Computed values

r2SCAN+rVV10 gives PrZrCl$_{7}$ (P2$_{1}$) (remark: 4f levels left out) a calculated band gap of 3.31 eV.
DFT-r2SCAN predicts that TiP$_{2}$S$_{6}$ (Fdd2) has a calculated band gap of 1.64 eV.
r2SCAN+rVV10 predicts that NiScAlS$_{4}$ (Pnma) (without spin polarization) has a calculated band gap of 0.21 eV.
r2SCAN+U gives La$_{2}$NiInO$_{6}$ (Pmn2$_{1}$) a calculated band gap of 0.00 eV.
DFT-HSE06 gives Cs2Ba4Fe4Sn3O17 (R32) a calculated band gap of 2.17 eV.
DFT-HSE06 gives AgSnTe$_{2}$ (Pmmn) a calculated band gap of 0.00 eV.
DFT-HSE06 predicts that Zr3Pt4Sb4 (Pc) has a calculated band gap of 1.19 eV.
DFT-r2SCAN predicts that Mg$_{3}$B$_{2}$N$_{4}$ (P2$_{1}$/m) has a calculated band gap of 3.23 eV.
DFT-r2SCAN gives CaBi$_{2}$ZrS$_{6}$ (P2/c) a calculated band gap of 1.98 eV.
DFT-HSE06 predicts that Li$_{3}$BaCuTe$_{3}$ (Pmm2) has a calculated band gap of 1.60 eV.
r2SCAN+U gives RhV$_{2}$O$_{5}$ (P1) a calculated band gap of 0.41 eV.
DFT-r2SCAN gives ordered Sn$_{0.75}$Si$_{0.25}$ (P2$_{1}$/c) a calculated band gap of 0.00 eV.
Experiment gives CuGaSe2 (I-42d) a band gap of 1.6 eV. an optimally tuned hybrid with spin-orbit coupling gives chalcopyrite copper gallium diselenide a calculated band gap of 1.44 eV.
r2SCAN+rVV10 predicts that MgZrSe$_{3}$ (I4$_{1}$/amd) has a calculated band gap of 1.19 eV.
DFT-HSE06 gives Zn$_{3}$MnFe$_{8}$S$_{16}$ (P$\bar{4}$2$_{1}$c) a calculated band gap of 1.87 eV.
GW (G0W0@r2SCAN) predicts that Ba4Sb2O9 (P21/c) (start: r²SCAN) has a calculated band gap of 4.25 eV.